crystal & symmetry & method & density [g/cm³] & mean distance to the nearest neighbour [Å] & lattice constant a [Å] & lattice constant c [Å] & mean distance from the C site to its 4 nearest neighbours [Å] \\
\hline
Ge5C7 & P3m1 & PBE & 5.236 & 1.818 & 2.982 & 18.41 & 1.811 \\